Ga<sub>2</sub>B<sub>2</sub>P<sub>3</sub>Sb [No. 160] by r2SCAN → formation energy -0.16 eV per atom
Sc7GaN8 [P4/mmm], on the lattice of Sc7InN8 by PBE0 → calculated smallest direct gap 1.772 eV
α-Sr2VO4 [I4/mmm] by mBEEF → magnetic moment 0.14 μB per atom
InNi<sub>2</sub>Pt<sub>3</sub> [No. 123] by PBEsol → magnetic moment 0.28 μB per atom
BaNiSnSb [Cmcm] by PBEsol (remark: without LO-TO splitting) → highest zone-center phonon 215 cm⁻¹
CrB-type zirconium monosilicide by OFR2 → density of states within about 0.2 eV of the Fermi level 0.282 states/eV per atom
Ba<sub>2</sub>KSbO [No. 123] by PBEsol → shear modulus (Hill average) 27.54 GPa, Young's modulus (Hill average) 67.50 GPa, elastic constant C11 80.72 GPa, elastic constant C12 29.46 GPa, elastic constant C13 17.55 GPa
SnZnBeSiP<sub>4</sub> [No. 82] by PET-MAD-S 1.6 (machine-learned potential) → lowest optical phonon at the zone centre (negative if imaginary) 116.0 cm⁻¹